1. NpPd2Si2 (I4/mmm), +2.4% biaxial strain in the (110) plane: PBEsol (remark: not the ground state) a 4.010 Å, c-axis lattice parameter 10.49 Å, calculated density 9.976 g/cm^3, average nearest-neighbor distance ⟨d_NN⟩ 2.529 Å, minimum first-shell distance around Si 2.349 Å, longest center-to-vertex distance in the Si coordination polyhedron 2.473 Å
2. CaCrH6 (R-3): r2SCAN+rVV10 electronic density of states near the Fermi level (within about 0.2 eV) 0.127 states/eV per atom, spin polarisation in the vicinity of the Fermi level 7.64 %, largest local magnetic moment (spin contribution) 2.229 μ_B
3. rhombohedral TiCrMn2S6 (R3): HSE06 (remark: not the ground state) computed band-gap energy 0.00 eV
4. CsCl-type CoSi (Pm-3m), +1.6% uniaxial strain along [001]: r2SCAN average band velocity magnitude at E_F 2.693 10⁵ m/s, spin polarisation in the vicinity of the Fermi level -62.13 %, largest local magnetic moment (spin contribution) 0.936 μ_B, energy relative to the unstrained structure 2.041 meV atom⁻¹, stress along the uniaxial loading direction (positive for tension) 3.395 GPa